According to r2SCAN, Ca-Ti co-doped wurtzite AlN with 16.7% Ca and 16.7% Ti on the cation sites ((0001) film at 0% biaxial strain, one quasi-random Al32Ca8Ti8N48 cell, single domain) (remark: not checked against measurements) has a piezoelectric coefficient e33 of 1.37 C/m², a piezoelectric coefficient e31 of -0.59 C/m², a piezoelectric coefficient e15 of -0.27 C/m² and a clamped-film piezoelectric coefficient e31,f of -1.22 C/m².
According to PBEsol, wurtzite ZnO with Na on 8.33% of the cation sites and Y on 8.33% of the cation sites (stress-free, one quasi-random Zn40Na4Y4O48 cell, single domain) (remark: not checked against measurements) has a piezoelectric coefficient e33 of 1.50 C/m², a piezoelectric coefficient e31 of -0.68 C/m², a piezoelectric coefficient e15 of -0.49 C/m² and a clamped-film piezoelectric coefficient e31,f of -1.60 C/m².
According to r2SCAN+rVV10, Gd-doped polar orthorhombic ZrO2 (Pca2₁) with Gd on 6.25% of cation sites and charge-compensating vacancies on 1.56% of O sites ((111) film at +2% biaxial strain, one quasi-random Zr30Gd2O63 cell, single domain, axis 1 the long one and 3 along the polarization as counted from fluorite) (remark: not checked against measurements; functionals disagree widely) has a piezoelectric coefficient e33 of -0.73 C/m².
According to HSE06, O-doped wurtzite Al0.83Sc0.17N with O on 6.25% of anion sites and charge-compensating vacancies on 2.08% of cation sites (stress-free, one quasi-random Al39Sc8N45O3 cell, single domain) (remark: not checked against measurements) has a piezoelectric coefficient e33 of 2.26 C/m², a piezoelectric coefficient e31 of -0.66 C/m², a piezoelectric coefficient e15 of -0.27 C/m² and a clamped-film piezoelectric coefficient e31,f of -1.71 C/m².
According to PBEsol, Zn-Hf co-doped wurtzite Al0.75Sc0.25N with 2.08% Zn and 2.08% Hf on the cation sites (stress-free, one quasi-random Al34Sc12HfZnN48 cell, single domain) (remark: not checked against measurements) has a piezoelectric coefficient e33 of 2.35 C/m², a piezoelectric coefficient e31 of -0.73 C/m², a piezoelectric coefficient e15 of -0.29 C/m² and a clamped-film piezoelectric coefficient e31,f of -2.09 C/m².
According to HSE06, wurtzite ZnO doped with 16.7% Cd on the cation sites (stress-free, one quasi-random Zn40Cd8O48 cell, single domain) (remark: not checked against measurements) has a piezoelectric coefficient e33 of 1.21 C/m², a piezoelectric coefficient e31 of -0.57 C/m², a piezoelectric coefficient e15 of -0.44 C/m² and a clamped-film piezoelectric coefficient e31,f of -1.20 C/m².
At the r2SCAN+rVV10 level, polar orthorhombic Hf0.5Zr0.5O2 (space group 29) with a cation-site Ti fraction of 6.25% ((111) film at +2% biaxial strain, one quasi-random Hf15Zr15Ti2O64 cell, single domain, axis 1 the long one and 3 along the polarization as counted from fluorite) (remark: not checked against measurements) shows a piezoelectric coefficient e33 of -1.91 C/m², a piezoelectric coefficient e31 of -3.48 C/m², a piezoelectric coefficient e32 of -2.30 C/m², a piezoelectric coefficient e15 of -0.64 C/m² and a piezoelectric coefficient e24 of 0.62 C/m².
According to r2SCAN+rVV10, Li-Ga co-doped wurtzite ZnO with 8.33% Li and 8.33% Ga on the cation sites (stress-free, one quasi-random Zn40Li4Ga4O48 cell, single domain) (remark: not checked against measurements) has a piezoelectric coefficient e33 of 1.32 C/m², a piezoelectric coefficient e31 of -0.68 C/m², a piezoelectric coefficient e15 of -0.51 C/m² and a clamped-film piezoelectric coefficient e31,f of -1.38 C/m².
According to LDA, wurtzite AlN doped with 16.7% Gd on the cation sites ((0001) film at 0% biaxial strain, one quasi-random Al40Gd8N48 cell, single domain) (remark: not checked against measurements) has a piezoelectric coefficient e33 of 1.77 C/m², a piezoelectric coefficient e31 of -0.76 C/m², a piezoelectric coefficient e15 of -0.45 C/m² and a clamped-film piezoelectric coefficient e31,f of -1.49 C/m².
According to r2SCAN+rVV10, polar orthorhombic HfO2 (space group 29) with a cation-site Ti fraction of 12.5% ((001) film at -2% biaxial strain, one quasi-random Hf28Ti4O64 cell, single domain, axis 1 the long one and 3 along the polarization as counted from fluorite) (remark: not checked against measurements) has a piezoelectric coefficient e33 of -0.72 C/m², a piezoelectric coefficient e31 of -1.30 C/m², a piezoelectric coefficient e32 of -1.74 C/m², a piezoelectric coefficient e15 of -0.15 C/m² and a piezoelectric coefficient e24 of 0.89 C/m².
At the r2SCAN level, the polar o-phase of HfO2 (Pca2₁) ((011) film at 0% biaxial strain, single domain, axis 1 the long one and 3 along the polarization as counted from fluorite) (remark: not checked against measurements) shows a piezoelectric coefficient e33 of -1.28 C/m², a piezoelectric coefficient e31 of -1.81 C/m², a piezoelectric coefficient e32 of -1.45 C/m², a piezoelectric coefficient e15 of -0.29 C/m² and a piezoelectric coefficient e24 of 0.63 C/m².
At the r2SCAN+rVV10 level, wurtzite GaN doped with 16.7% Gd on the cation sites ((0001) film at -2% biaxial strain, one quasi-random Ga40Gd8N48 cell, single domain) (remark: not checked against measurements) shows a piezoelectric coefficient e33 of 0.76 C/m², a piezoelectric coefficient e31 of -0.66 C/m², a piezoelectric coefficient e15 of -0.50 C/m² and a clamped-film piezoelectric coefficient e31,f of -0.95 C/m².
At the LDA level, wurtzite Al0.75Sc0.25N doped with Hf (6.25% of cation sites), charge-compensated by cation vacancies (2.08% of cation sites) ((0001) film at -3% biaxial strain, one quasi-random Al32Sc12Hf3N48 cell, single domain) (remark: not checked against measurements) shows a piezoelectric coefficient e33 of 2.13 C/m², a piezoelectric coefficient e31 of -0.81 C/m², a piezoelectric coefficient e15 of -0.47 C/m² and a clamped-film piezoelectric coefficient e31,f of -2.00 C/m².
At the r2SCAN level, Y,Ta-codoped polar orthorhombic ZrO2 (Pca2₁) with 6.25% Y and 6.25% Ta on the cation sites (stress-free, one quasi-random Zr28Y2Ta2O64 cell, single domain, axis 1 the long one and 3 along the polarization as counted from fluorite) (remark: not checked against measurements) shows a piezoelectric coefficient e33 of -1.53 C/m², a piezoelectric coefficient e31 of -2.06 C/m², a piezoelectric coefficient e32 of -1.88 C/m², a piezoelectric coefficient e15 of -0.31 C/m² and a piezoelectric coefficient e24 of 0.76 C/m².
According to LDA, Mg-doped polar orthorhombic Hf0.5Zr0.5O2 (Pca2₁) with Mg on 6.25% of cation sites and charge-compensating vacancies on 3.12% of O sites ((001) film at +2% biaxial strain, one quasi-random Hf15Zr15Mg2O62 cell, single domain, axis 1 the long one and 3 along the polarization as counted from fluorite) (remark: not checked against measurements) has a piezoelectric coefficient e33 of -1.45 C/m², a piezoelectric coefficient e31 of -1.30 C/m², a piezoelectric coefficient e32 of -1.23 C/m², a piezoelectric coefficient e15 of -0.15 C/m² and a piezoelectric coefficient e24 of 0.62 C/m².
According to PBEsol, polar orthorhombic (Pca21) ZrO2 with Y on 6.25% of the cation sites and compensating vacancies on 1.56% of the O sites, with the dopants filling adjacent cation planes in turn, normal to the polar phase's c axis (stress-free, Zr30Y2O63 cell, single domain, axis 1 the long one and 3 along the polarization as counted from fluorite) (remark: not checked against measurements) has a piezoelectric coefficient e33 of -0.71 C/m², a piezoelectric coefficient e31 of -0.43 C/m², a piezoelectric coefficient e32 of -1.62 C/m², a piezoelectric coefficient e15 of -0.05 C/m² and a piezoelectric coefficient e24 of 1.02 C/m².
According to HSE06, Be-Zr co-doped wurtzite AlN with 12.5% Be and 12.5% Zr on the cation sites (stress-free, one quasi-random Al36Be6Zr6N48 cell, single domain) (remark: not checked against measurements; linear only in small strains; functionals disagree widely) has a piezoelectric coefficient e33 of 1.50 C/m².
According to LDA, polar orthorhombic (Pca21) HfO2 with Ti on 18.8% of the cation sites (stress-free, one quasi-random Hf26Ti6O64 cell, single domain, axis 1 the long one and 3 along the polarization as counted from fluorite) (remark: not checked against measurements; functionals disagree widely) has a piezoelectric coefficient e33 of -1.62 C/m².
According to r2SCAN+rVV10, polar orthorhombic HfO2 (space group 29) with a cation-site Ce fraction of 12.5% ((001) film at 0% biaxial strain, one quasi-random Hf28Ce4O64 cell, single domain, axis 1 the long one and 3 along the polarization as counted from fluorite) (remark: not checked against measurements) has a piezoelectric coefficient e33 of -1.56 C/m², a piezoelectric coefficient e31 of -1.48 C/m², a piezoelectric coefficient e32 of -1.38 C/m², a piezoelectric coefficient e15 of -0.17 C/m² and a piezoelectric coefficient e24 of 0.64 C/m².
At the PBEsol level, Sc,Ta-codoped polar orthorhombic ZrO2 (Pca2₁) with 6.25% Sc and 6.25% Ta on the cation sites (stress-free, one quasi-random Zr28Sc2Ta2O64 cell, single domain, axis 1 the long one and 3 along the polarization as counted from fluorite) (remark: not checked against measurements) shows a piezoelectric coefficient e33 of -1.54 C/m², a piezoelectric coefficient e31 of -1.72 C/m², a piezoelectric coefficient e32 of -1.78 C/m², a piezoelectric coefficient e15 of -0.29 C/m² and a piezoelectric coefficient e24 of 0.78 C/m².
At the r2SCAN+rVV10 level, wurtzite Al0.75Sc0.25N with Be on 8.33% of the cation sites and O on 8.33% of the anion sites (stress-free, one quasi-random Al32Sc12Be4N44O4 cell, single domain) (remark: not checked against measurements) shows a piezoelectric coefficient e33 of 2.35 C/m², a piezoelectric coefficient e31 of -0.56 C/m², a piezoelectric coefficient e15 of -0.22 C/m² and a clamped-film piezoelectric coefficient e31,f of -1.75 C/m².
According to PBEsol, wurtzite AlN with La on 33.3% of the cation sites ((0001) film at +3% biaxial strain, one quasi-random Al32La16N48 cell, single domain) (remark: not checked against measurements) has a piezoelectric coefficient e33 of 1.59 C/m², a piezoelectric coefficient e31 of -0.70 C/m², a piezoelectric coefficient e15 of -0.58 C/m² and a clamped-film piezoelectric coefficient e31,f of -1.43 C/m².
According to r2SCAN, Ca-doped polar orthorhombic ZrO2 (Pca2₁) with Ca on 3.12% of cation sites and charge-compensating vacancies on 1.56% of O sites ((111) film at 0% biaxial strain, one quasi-random Zr31CaO63 cell, single domain, axis 1 the long one and 3 along the polarization as counted from fluorite) (remark: not checked against measurements) has a piezoelectric coefficient e33 of -1.29 C/m², a piezoelectric coefficient e31 of -1.60 C/m², a piezoelectric coefficient e32 of -1.82 C/m², a piezoelectric coefficient e15 of -0.26 C/m² and a piezoelectric coefficient e24 of 0.69 C/m².
According to LDA, Hf0.5Zr0.5O2 in the polar orthorhombic phase (space group Pca2_1, No. 29) with uncompensated V_O on 4.69% of O sites (stress-free, one quasi-random Hf16Zr16O61 cell, single domain, axis 1 the long one and 3 along the polarization as counted from fluorite) (remark: not checked against measurements) has a piezoelectric coefficient e33 of -2.17 C/m², a piezoelectric coefficient e31 of -1.05 C/m², a piezoelectric coefficient e32 of -1.44 C/m², a piezoelectric coefficient e15 of -0.14 C/m² and a piezoelectric coefficient e24 of 0.73 C/m².
At the PBEsol level, wurtzite AlN with Si on 6.25% of the cation sites and compensating vacancies on 2.08% of the cation sites ((0001) film at +1% biaxial strain, one quasi-random Al44Si3N48 cell, single domain) (remark: not checked against measurements) shows a piezoelectric coefficient e33 of 1.80 C/m², a piezoelectric coefficient e31 of -0.57 C/m², a piezoelectric coefficient e15 of -0.28 C/m² and a clamped-film piezoelectric coefficient e31,f of -1.15 C/m².
According to PBEsol, Mg-Ti co-doped wurtzite Al0.67Sc0.33N with 8.33% Mg and 8.33% Ti on the cation sites (stress-free, one quasi-random Al24Sc16Ti4Mg4N48 cell, single domain) (remark: not checked against measurements; functionals disagree widely) has a piezoelectric coefficient e33 of 4.18 C/m².
At the LDA level, wurtzite AlN doped with 16.7% La on the cation sites ((0001) film at 0% biaxial strain, one quasi-random Al40La8N48 cell, single domain) (remark: not checked against measurements) shows a piezoelectric coefficient e33 of 1.38 C/m², a piezoelectric coefficient e31 of -0.66 C/m², a piezoelectric coefficient e15 of -0.63 C/m² and a clamped-film piezoelectric coefficient e31,f of -1.17 C/m².
At the r2SCAN+rVV10 level, polar orthorhombic (Pca21) Hf0.5Zr0.5O2 with Ca on 3.12% of the cation sites and compensating vacancies on 1.56% of the O sites ((001) film at +1% biaxial strain, one quasi-random Zr16Hf15CaO63 cell, single domain, axis 1 the long one and 3 along the polarization as counted from fluorite) (remark: not checked against measurements) shows a piezoelectric coefficient e33 of -1.67 C/m², a piezoelectric coefficient e31 of -1.86 C/m², a piezoelectric coefficient e32 of -1.70 C/m², a piezoelectric coefficient e15 of -0.33 C/m² and a piezoelectric coefficient e24 of 0.57 C/m².
According to r2SCAN+rVV10, wurtzite AlN doped with 4.17% B on the cation sites ((0001) film at +2% biaxial strain, one quasi-random Al46B2N48 cell, single domain) (remark: not checked against measurements) has a piezoelectric coefficient e33 of 1.89 C/m², a piezoelectric coefficient e31 of -0.46 C/m², a piezoelectric coefficient e15 of -0.11 C/m² and a clamped-film piezoelectric coefficient e31,f of -1.07 C/m².
At the LDA level, wurtzite Al0.67Sc0.33N doped with 8.33% Y on the cation sites ((0001) film at -3% biaxial strain, one quasi-random Al28Sc16Y4N48 cell, single domain) (remark: not checked against measurements) shows a piezoelectric coefficient e33 of 1.99 C/m², a piezoelectric coefficient e31 of -0.71 C/m², a piezoelectric coefficient e15 of -0.55 C/m² and a clamped-film piezoelectric coefficient e31,f of -1.82 C/m².
According to r2SCAN+rVV10, Al,W-codoped polar orthorhombic Hf0.5Zr0.5O2 (Pca2₁) with 6.25% Al and 3.12% W on the cation sites (stress-free, one quasi-random Zr15Hf14Al2WO64 cell, single domain, axis 1 the long one and 3 along the polarization as counted from fluorite) (remark: not checked against measurements) has a piezoelectric coefficient e33 of -1.95 C/m², a piezoelectric coefficient e31 of -2.75 C/m², a piezoelectric coefficient e32 of -2.04 C/m², a piezoelectric coefficient e15 of -0.46 C/m² and a piezoelectric coefficient e24 of 0.73 C/m².
According to HSE06, polar Pca2₁ ZrO2 with cation-site Y and anion-site F fractions of 3.12% and 1.56% respectively (stress-free, one quasi-random Zr31YO63F cell, single domain, axis 1 the long one and 3 along the polarization as counted from fluorite) (remark: not checked against measurements) has a piezoelectric coefficient e33 of -1.36 C/m², a piezoelectric coefficient e31 of -1.96 C/m², a piezoelectric coefficient e32 of -1.75 C/m², a piezoelectric coefficient e15 of -0.32 C/m² and a piezoelectric coefficient e24 of 0.63 C/m².